First-principles data

| Compound | Case | Theory | Remark | Energy barrier measured from the isolated adsorbed reactants [eV] |
|---|---|---|---|---|
| TiF4 + SiH3 → TiF3 + SiH3F reaction with all species adsorbed on Si-terminated TiSi2(111) in the C54 structure | - | rev-vdW-DF2 | this method missed its lab check; only an estimate, as no saddle converged | 0.51 |
| reaction NH* + O* → OH* + N* on Al-terminated θ-CuAl2(001) | - | r²SCAN+rVV10//rev-vdW-DF2 | the same calculation in rev-vdW-DF2 missed its lab check | 2.16 |
| reaction Ir(cod)(Cp)* + O* → Ir(cyclo[CCH2CH2CHCHCH2CH2CH])(Cp)* + OH* on Ir(111) | cod: 1,5-cyclooctadiene | r²SCAN+rVV10//rev-vdW-DF2 | the same calculation in rev-vdW-DF2 missed its lab check; a lower path, on which other bonds change too, may exist | 0.73 |
| Me-amd* + NH3* → HMe-amd* + NH2* on the Ru(10-11) surface | HMe-amd: N,N'-dimethylacetamidine, Me-amd: N,N'-dimethylacetamidinate | rev-vdW-DF2 | this method missed its lab check; the barrier may be too low, as DFT didn't follow the whole path | 0.94 |
| reaction Pt(MeCp)* + H* → Pt* + MeCpH* on Si-terminated PtSi(011) (axes b < a < c) | MeCpH: 1-methylcyclopentadiene | RPBE//rev-vdW-DF2 | the saddle is only one stage's, and another may be higher; DFT didn't follow the whole path; the saddle is mainly another motion than the bond's breaking | 1.67 |
| surface step CCHCHCHC* + O* → CCHCHCC* + OH* on the (110) face of molybdenum | - | RPBE//rev-vdW-DF2 | - | 1.85 |
| reaction W((CH3)3CN)2(N(CH3)2)2* + H* → W((CH3)3CN)2(N(CH3)2)* + HN(CH3)2* on W(110) | - | RPBE//rev-vdW-DF2 | - | 1.27 |
| *AlH3I + *ScI2 → *AlH2I + *ScHI2 on the mixed Al/Sc-terminated Al3Sc(111) surface | - | r²SCAN+rVV10//rev-vdW-DF2 | the same calculation in rev-vdW-DF2 missed its lab check; a pose with a barely broken bond is lower; the barrier may be too low, as DFT didn't follow the whole path; a lower minimum lies just before the saddle; the top lies below the separated reactants or products | -0.75 |
| reaction Ti(N(CH3)2)2Cl2* + H* → Ti(N(CH3)2)Cl2* + HN(CH3)2* on Al-terminated γ-TiAl(110) | - | r²SCAN+rVV10//rev-vdW-DF2 | the same calculation in rev-vdW-DF2 missed its lab check; the slab's lower magnetic state isn't used | 1.72 |
| reaction MoF5* + Si* → MoF4* + SiF* on Si-terminated hexagonal MoSi2(10-11) | - | RPBE//rev-vdW-DF2 | the surface itself rearranges; further bonds break past the saddle | 1.00 |
| conversion of MoOCl4* and H* to MoOCl3* and HCl* on the mixed Mo–N termination of β-Mo2N(001) | - | r²SCAN+rVV10//rev-vdW-DF2 | the same calculation in rev-vdW-DF2 missed its lab check; probably too high; only an estimate, as no saddle converged | 1.25 |
| surface step CH2NC(CH3)NC* + O* → CHNC(CH3)NC* + OH* on the (111) face of rhodium | - | optB88-vdW//rev-vdW-DF2 | the same calculation in rev-vdW-DF2 missed its lab check | 1.09 |
| *AlH(CH3)2 + *RhCl(PF3)2 → *AlH(CH3)2Cl + *Rh(PF3)2 on the mixed Al/Rh-terminated RhAl(110) surface | - | RPBE//rev-vdW-DF2 | a bond is so stretched that an adsorbate may be little more than its pieces; the barrier may be far too high, as the path may not begin at the reactant's lowest pose; only an estimate, as no saddle converged | 1.62 |
| elementary step acac* + CH3OH* -> Hacac* + CH3O* on the Ni(111) surface | Hacac: acetylacetone (enol), acac: acetylacetonate | rev-vdW-DF2 | this method missed its lab check | 0.16 |
| surface step CoCl2* + Al* → AlCl* + CoCl* on the (0001) face of cobalt | - | RPBE//rev-vdW-DF2 | the saddle has no imaginary mode on a rigid slab; the saddle is only one stage's, and another may be higher; DFT didn't follow the whole path | 0.06 |
| surface step CH3CH(CH3)NC(CH3)NC(CH3)CH3* + O* → CH3CH(CH3)NC(CH3)NC(CH2)CH3* + OH* on the (111) face of copper | - | RPBE//rev-vdW-DF2 | the top lies below the separated reactants or products | -0.09 |
| bimolecular surface step on Al/Co-terminated CoAl(110) that takes Co(tmeda)Cl2* + Al(CH3)3* to Co(tmeda)Cl* + Al(CH3)3Cl* | tmeda: tetramethylethylenediamine | rev-vdW-DF2 | this method missed its lab check; the program warned about an electronic state; only an estimate, as no saddle converged; further bonds break past the saddle | 1.65 |
| Al(CH3)3I + TiI3 → Al(CH3)2I + Ti(CH3)I3 reaction with all species adsorbed on Al-terminated Al3Ti(110) | - | rev-vdW-DF2 | this method missed its lab check; only an estimate, as no saddle converged | 0.49 |
| surface reaction Ir(CH2CHCH2)(CO)3* + H* ⟶ Ir(CO)3* + CH3CHCH2* on the Al/Ir-terminated IrAl(110) slab | - | r²SCAN+rVV10//rev-vdW-DF2 | the same calculation in rev-vdW-DF2 missed its lab check; only an estimate, as no saddle converged | 0.87 |
| surface reaction HCl* + O* → OH* + Cl* on the Al-terminated RuAl(100) surface | - | rev-vdW-DF2 | this method missed its lab check | 0.12 |